Computed values

Task: estimate the PBEsol on HSE06 geometries result for niobium substituting for hafnium paired with yttrium substituting for hafnium in monoclinic HfO₂ (charge +1, spin 1/2, about C1 symmetry, nucleus: Nb with 7 O at 1.88 to 2.24 Å, part of the defect, 3.71 Å from the atom with the most spin).
Answer: atomic spin population (Voronoi partitioning) -0.003 electrons

Q: What does r2SCAN on HSE06 geometries give for gallium substituting for zirconium paired with an oxygen monovacancy in monoclinic ZrO₂ (charge +2, spin 1/2, on the O site with 3 Zr at a mean 2.09 Å, about C1 symmetry, nucleus: Zr with 6 O at 2.02 to 2.20 Å, 2.18 Å from the atom with the most spin)?
A: The quadrupole interaction constant eQV_zz/h for zirconium-91 is -76.0 MHz and the atomic spin population (Voronoi partitioning) is -0.017 electrons.

Q: What does HSE06 give for interstitial C near the interface of SiO2 on 4H-SiC(1-100) (0.6 Å into the amorphous SiO2 from interface 2, bonded to 1 O + 1 Si at charge +2, bonded to 3 Si at charge -2) (remark: one site in one model)?
A: The net spin moment, q = 0 is 0.00 μB, the length of the shortest bond formed by the C atom, with O, charge state 0 is 1.209 Å and the IAO charge on the carbon atom (q = 0) is -0.14 e.

Q: What does PBEsol give for perovskite SrTiO3 with 4 Ba for Sr in 8 formula units (one quasi-random cell, (111) film at -2% biaxial strain, space group Cc, pseudocubic axes a ≤ b ≤ c, single domain at 0 K and fixed strain) (remark: the same calculation in r2SCAN+rVV10 missed its lab check; functionals disagree on whether it's polar; for one orientation of the dopants; seems to include a switch that may be irreversible; the cell is polar, so this may be a frozen ferroelectric's response; omits the quantum motion that keeps real SrTiO3 non-polar)?
A: The ΔD/(ε0 ΔE) normal to the film between E = ±1 MV/cm is 352, the field-induced polarization perpendicular to the film at 1 MV/cm, for the stiffer field polarity is 8.12 μC cm⁻² and the out-of-plane energy storage density at 1 MV/cm (stiffer polarity) is 3.65 J/cm³.